bare C54-TiSi2(001), surface Ti atom (bonded to 8 Si, and to Br and Ti of the adsorbate; level with the adsorbate-free surface's top heavy atom; one of 2 alike) beside intact adsorbed TiBr4, coverage 0.64 per nm² / r2SCAN+rVV10 (remark: the thin slab distorts; the surface is metastable, as it has a lower form; partly dissociated, with a bond stretched by over 18%) / shortest Ti–Si bond 2.58 Å / longest Ti–Si bond length 2.85 Å / titanium–bromine bond distance to the adsorbate 2.58 Å / Ti–Ti_ads bond length 3.10 Å